Computed values

Crystal  Space group  Case  Theory  Remark  Result
decomposition of surface-bound MoO2Cl to surface-bound MoOCl and oxygen adatom on Mo(111)  -  -  optB88-vdW//rev-vdW-DF2  this method puts whole depositions too far uphill  reaction energy E_rxn, non-interacting separate adsorbates 0.35 eV
otherwise H-terminated 4H-SiC(0001)  -  reaction SiH3* → SiH3(g) (desorption of a radical) at a surface Si atom, H adsorbed on a neighbouring Si atom, 0.98 nm² slab cell  ωB97M-V//r²SCAN+rVV10  not checked against measurements  desorption energy (E_des) 3.47 eV
wurtzite-type GaN with yttrium substituted on 8.33% of the cation sites  -  (0001)-oriented film at +3% biaxial strain, single Ga44Y4N48 special quasirandom structure, monodomain  r²SCAN+rVV10  -  clamped-ion piezoelectric coefficient e33 -0.73 C/m²; relaxed-ion minus clamped-ion piezoelectric constant e33 2.26 C/m²; unrelaxed-ion elastic constant C33 386 GPa
Cl on O's site in amorphous Ga-Zn oxide (Ga:Zn = 5:1)  -  at an O site originally bonded to Ga at 1.87 Å, Ga at 1.93 Å, Ga at 1.95 Å  HSE06  a learned potential made the glass; not checked against measurements; one site in one model; includes a lasting rearrangement of the glass  E_c − ε(1+/1−) -0.02 eV
amorphous indium gallium zinc oxide with an atomic ratio of In:Ga:Zn = 4:2:3  -  Zn atom (bonded to 5 O; to 4 O without the defect; 3.96 Å from the defect) at an O vacancy holding one H (charge +1; as H on metal; the missing O was bonded to 1 In, 1 Ga and 1 Zn; nearest metals Ga at 1.9 Å, Zn at 2.3 Å, In at 2.6 Å, Zn at 3.0 Å and In at 3.5 Å)  r2SCAN  not checked against measurements; a learned potential made the glass; without the cell's charged background, about 0.2 eV higher per unit of positive charge; with the core hole its sign may differ  Zn 1s BE shift (initial state only) vs. mean Zn BE of the defect-free film -0.22 eV; change in the atom's initial-state Zn 1s binding energy on introducing the defect 0.03 eV
H3PO4-mediated Si–N bond cleavage in the Si(NH2)F2-N(SiH3)2 cluster model of SiN_x in water  -  plus 3 explicit H2O, etchant conc. 1 M, proceeding associatively  LC-ωPBE-D3(BJ)/SMD//B3LYP-D4  this method missed its lab check; in ωB97M-V/SMD it lies below a neighboring minimum, so is no barrier from that side  ΔG(TS2, 2 H transfers) vs. separated reactants at 25 °C 18.3 kJ/mol
TaN  P-6m2, No. 187  vacancy-mediated ruthenium diffusion, replacing tantalum, with a tantalum-site vacancy as its partner  RPBE on r²SCAN geometries  not checked against measurements  vacancy–solute binding energy, positive for attraction 1.28 eV
surface reaction CH3(ads) + O(ads) → CH2(ads) + OH(ads) on Co(0001)  -  -  optB88-vdW//rev-vdW-DF2  not checked against measurements  reaction energy E_rxn, non-interacting separate adsorbates 0.43 eV
electron-induced dipolar dissociation of gaseous As(NH2)3 into As(NH2)2⁺ and NH2⁻  -  -  B2GP-PLYP-D3(BJ)//ωB97X-D3(BJ)  not checked against measurements  reaction threshold energy from thermochemistry at 0 K 8.62 eV
interstitial H defect in the near-interface region of model 2 of the SiO2/Si(001) stack  -  depth 0.4 Å in Si (interface 2), bonded to 2 Si in charge state +1 and to 1 Si in charge state -1  HSE06  one site in one model; its depth differs with its charge; this method missed its lab check; includes rebonding  mass-weighted displacement ΔQ between charge states +1 and -1 6.7 amu^½ Å
polar o-ZrO2 (Pca21) with 12.5% Y on the cation sublattice, 3.12% compensating vacancies on the O sublattice and sequential dopant filling of neighboring cation planes normal to the a axis  -  Zr28Y4O62 cell at zero stress, most favorable ferroelectric switching path found without constraints in 32 formula units  PBEsol  not checked against measurements; the polar phase is strongly distorted  ferroelectric switching barrier 6.6 meV per formula unit
an O vacancy near the interface of orthorhombic Hf0.5Zr0.5O2(100) on amorphous SiO2  -  1.8 Å into the orthorhombic Hf0.5Zr0.5O2 from interface 2, at a site bonded to 1 Hf + 2 Zr  TASK  one site in one model; the same calculation in HSE06 missed its lab check  U_eff (q = 0) 0.99 eV; U_eff (q = -1) -0.21 eV
In2O3 in the amorphous phase  -  O atom (bonded to 3 In; 3.10 Å from the defect) at an O vacancy (charge 0; the missing O was bonded to 3 In; nearest metals In at 1.7 Å, In at 2.0 Å, In at 2.6 Å, In at 3.8 Å and In at 3.8 Å)  HSE06 on r²SCAN geometries  such values missed their lab check; a learned potential made the glass; it may ionize in a larger cell  ¹⁷O C_Q 4.63 MHz
Si-Si bond oxidation by HOCl in water (silicon cluster model Si(SiH3)2(OH)-SiH3)  -  one-step oxidation, [etchant] = 1 M, 3 extra explicit H2O  ωB97M-V/SMD//B3LYP-D4  this method missed its lab check  gas-phase electronic energy component of the Gibbs free energy of activation at 25 °C 67.3 kJ/mol; continuum solvation correction ΔΔG_solv to the free-energy barrier at 25 °C -42.7 kJ/mol; ZPE correction to the activation free energy at 25 °C -3.6 kJ/mol; thermal enthalpy part of the Gibbs energy barrier at 25 °C -1.5 kJ/mol; entropic barrier −TΔS‡ at 25 °C 56.7 kJ/mol
amorphous In-Zn oxide (In:Zn = 1:3)  -  Zn atom (bonded to 4 O at 1.91 to 2.07 Å), defect-free, quenched sample 1  r2SCAN  such values missed their lab check; a learned potential made the glass  C_Q(⁶⁷Zn) 16.8 MHz; quadrupolar asymmetry parameter η_Q 0.50
Al on Mo's site in free-standing monolayer 2H-MoTe2  -  -  HSE06  the spin is unsure; such sites, shapes and spins missed their lab check  overall spin moment when the charge is +1 4 μ_B; overall spin moment when the charge is 0 3 μ_B
TiCl4 on AlN(0001) where each top Al atom carries either NH2 (three in four) or NH3 (one in four)  -  molecular adsorption, coverage 1.00 nm⁻²  HSE06-D3//r²SCAN+rVV10  not checked against measurements; the slab has an unscreened polarization field  E_ads (negative for stable adsorption) -0.55 eV
F_O in a-InGaZnO4 (cooling rate 270 K/ps)  -  O position, pre-defect bond distances (Å): 1.90 (Ga), 1.98 (Zn), 2.05 (Zn), 2.19 (In)  HSE06 (relaxed in HSE06)  a learned potential made the glass; not checked against measurements; one site in one model; includes a lasting rearrangement of the glass  E_c − ε(1+/1−) -0.66 eV
a-SiO2 with an OH site density of 4.1 sites/nm²  -  reaction O-H* + SiMe2(NMe2)2 → O-SiMe2(NMe2)* + HNMe2 (SiMe2(NMe2)2 = bis(dimethylamino)dimethylsilane), 10 Pa gas pressure, 1.45 nm² cell  transition-state theory on optB88-vdW//r²SCAN+rVV10  r2SCAN+rVV10 missed its lab check on sticking probabilities; one patch of a glass that a learned potential made; the slab has a lower form  activation energy for reaction out of the adsorbed state from the Arrhenius equation at 250 °C 0.56 eV; lg(k/s⁻¹) for the reaction starting from the adsorbed state, 250 °C 5.9; log10(k_rev/s⁻¹) at 250 °C 1.1; base-10 logarithm of the reactive sticking coefficient, 250 °C -1.1
one W atom on a free-standing 1H-WSe2 sheet with an O impurity on one Se site of the upper surface  -  relaxed adsorption geometry, approach from above  r²SCAN+rVV10  this method missed its lab check  height relative to the layer mid-plane (negative below) 1.70 Å
bare Rh(111)  -  Zn atom (in C2H5Zn; bonded to C, and to 3 Rh of the surface) of the adsorbed product of the step ZnEt2 → ZnEt* + Et*, coverage 1.01 per nm²  PBEsol ΔSCF on r²SCAN+rVV10 geometries  not checked against measurements; the product may have lower forms  core-level Zn 2p3/2 binding-energy shift (relative to Zn bonded to 2 C in gaseous ZnEt2, after adding the adsorbate-free surface's work function) -2.32 eV
aqueous cleavage of the Hf-O bond of Hf(OH)3-OTi(OH)3 (a cluster model of doped or mixed HfO2) by H3PO4  -  plus 3 explicit H2O, etchant conc. 1 M, route beginning with attachment of the incoming group to the metal  r²SCAN-D4/SMD//B3LYP-D4  this method missed its lab check; the metal has fewer neighbors than in many solids, so may react far more easily than its film; the metal may hold too few waters; ωB97M-V's barriers on metals are below measured ones; forms with a further bridge, which can be much lower, were left out  Δ‡G at 25 °C (greatest increase from the reactants or any preceding local minimum) 76.2 kJ/mol; log10 of the Eyring rate constant per bond (s⁻¹) at 25 °C and 1 M etchant -0.6
the gas-phase reaction MoCl2 → MoCl + Cl  -  -  a collision-limit estimate on CCSD(T)//PBE0-D3(BJ)  not checked against measurements  log10 of the upper limit to the high-pressure-limit rate constant (s⁻¹) at 200 °C -26.1; log10 of the upper limit to the high-pressure-limit rate constant (s⁻¹) at 300 °C -18.8; log10 of the upper limit to the high-pressure-limit rate constant (s⁻¹) at 400 °C -13.6
an isolated pair of neutral Cl and As atoms  -  lowest electronic state found, relative to the separate atoms  scalar-relativistic LDA  not checked against measurements  pair potential V(r) at r = 1.8 Å -2.595 eV; pair potential V(r) at r = 2 Å -3.973 eV